{"compound": "C8H24Br2N4", "space_group": "P2_1/c, monoclinic", "method": "r2SCAN+rVV10", "nearest neighbours (H–N) [Å]": 1.02, "nearest neighbours (C–H) [Å]": 1.09, "nearest neighbours (H–Br) [Å]": 2.30}
{"compound": "YSc", "space_group": "Cm, monoclinic", "method": "r²SCAN", "resistivity times mean free path along worst axis [×10⁻¹⁶ Ω m²]": 80.0}
{"compound": "TaAs2", "space_group": "C2/m, monoclinic", "method": "r²SCAN", "absorption of a small sphere in water (400 to 700 nm) [μm²/μm³]": 6.9, "absorption of a small sphere in water (700 to 1350 nm) [μm²/μm³]": 2.8}
{"compound": "Rb2MgBe2Se4", "space_group": "C2/m", "method": "r²SCAN", "electron density of states mass [m_e]": 0.60, "effective density of conduction states at 300 K [per cm³]": 1.2e+19, "distance to the next conduction band [eV]": 0.20, "hole mass [m_e]": 0.91, "hole density of states mass [m_e]": 4.2, "effective density of valence states at 300 K [per cm³]": 2.1e+20}